DFT results

Calculations on Sn on the Al site in w-AlN (spin-polarized, total moment 0 μB at charge state +1 and 1 μB at charge state 0) with DD-r2SCAN (remark: one charge is never the lowest (negative U); from an extrapolated curve; such barriers missed their lab check, and real ones can be far lower) yield an Eb,n (classical, CC diagram, q = +1 before capture) of 0.09 eV. Calculations on initially bare α-Al2O3(0001), after adsorbing 2.9 HF per nm² (1.37 nm² cell) with r2SCAN+rVV10 yield a number of severed backbonds in the slab cell of 0.0.